DFT results

Crystal  System  Method  Remark  Hf 4f7/2 BE (vs. E_vac of the adsorbate-free surface, one-point calibration to experiment) [eV]
amorphous HfO2 with a surface OH density of 6.7 nm⁻²  surface Hf atom (bonded to 6 O, and to F of the adsorbate; 3.1 Å below the adsorbate-free surface's top heavy atom) beside reacted ClF3 (split into ClF (with no bond to the surface) and 2 × F (on Hf)), adsorbed at a surface density of 0.84 × 10¹⁴ per cm²  r²SCAN ΔSCF on r²SCAN+rVV10 geometries  its lab check passed, but had no case like this; one small patch, and a learned potential made the glass; its calibration, in a metal, may not carry over; other products may be lower; less sure for a transition metal in a compound  20.81